Computed values

According to mBJ, monoclinic AlIn3O6 (space group Cm, #8) has a mean electron effective mass of 0.31 electron masses.
At the BEEF-vdW level, the (1 0 0) surface plane of tetragonal In2Ir2La (space group I4/mmm, #139) (slab thickness = 8.6 Å) shows a density of states within about 0.2 eV of the Fermi level of 0.668 states/eV per atom.
At the r2SCAN+rVV10 level, N_O (site 1 of 7) in monoclinic LiCrP2O7 (lithium chromium pyrophosphate) (space group P2_1, #4) (1-in-28 replacement) shows a net spin moment of the cell of 11 μB and a largest spin moment on one atom of 2.557 μB.
According to HISS+SOC, the (1 1 0) surface plane of cubic AuNiSb (space group F-43m, #216) (slab thickness = 6.4 Å) has a computed band gap of 0.00 eV.
At the HISS level, a film with its surfaces parallel to the (11-20) planes of In4NP3 (roughly 10 Å in thickness, outermost P sites occupied by As) shows an electron affinity of 4.11 eV.
At the vdW-DF-cx level, a (11-20) film of Sr2LaTe3 (about 9 Å thick ({110} on the underlying cubic axes), with Ca for the outermost Sr) shows a computed band gap of 0.00 eV.
According to BEEF-vdW, monoclinic Al13CoNb12 (space group Cm, #8) (pair in the close arrangement) (remark: doubtful: it includes the strain energy of another functional's geometry) has an interaction energy of the pair (negative for attraction) of 0.924 eV.
According to DFT-PBEsol, Se_S (next to 3 Cr and 1 Ni) in tetragonal Cr4GaNiS8 (space group I-4m2, #119) (1-in-16 replacement) has a density of states within about 0.4 eV of the Fermi level of 0.437 states/eV per atom, a spin polarisation near the Fermi level of 57.38 %, a net spin moment of the cell of 21.36 μB and a largest spin moment on one atom of 2.626 μB.
At the DFT-HSE06 level, a film with its surfaces parallel to the (001) planes of AgHf (roughly 13 Å in thickness, outermost Hf sites occupied by Ti) (remark: doubtful) shows a work function of 4.01 eV.
At the DFT (LDA) level, Pd_Sn⁰ in orthorhombic CuNiPd4Sn2 (space group Pmmm, #47) (calculated in a cell of 32 atoms) (remark: doubtful: the average over energy may be far from the value at the Fermi level itself, and can even change the other way) shows a density of states within about 0.4 eV of the Fermi level of 0.511 states/eV per atom.
According to DFT-r2SCAN, tetragonal AlTi5Zn2 (space group I4/mmm, #139) has a lattice constant a of 3.996 Å, a lattice constant c of 15.92 Å, a density of 5.188 g/cm³, a mean distance to the nearest neighbour of 2.796 Å and a shortest distance between two atoms of 2.786 Å.
At the BEEF-vdW level, an isolated sheet of monoclinic PtS2Se2Ta (space group Cm, #8) (3-layer) shows a density of states within about 0.2 eV of the Fermi level of 0.660 states/eV per atom.